{"formula": "C28H24HgN2O2S2", "sg": "P-1, triclinic", "xc": "r²SCAN+rVV10", "E_form [eV atom⁻¹]": -0.08}
{"formula": "GaPt2Ba", "sg": "R-3m, rhombohedral", "xc": "r²SCAN", "bandwidth of hyperbolic dispersion [eV]": 0.35, "average imaginary part of the interband relative permittivity (800–2500 nm)": 27}